BaMgC2N4 [R-3m] / GW (G₀W₀@r2SCAN) / calculated band gap: 4.18 eV
Zr3W2 [I4/mmm], +0.8% uniaxial strain along [001] / r2SCAN+SOC / density of states within about 0.2 eV of the Fermi level: 1.426 states/eV per atom / energy relative to the unstrained cell: 0.208 meV/atom / uniaxial stress, positive in tension: 0.589 GPa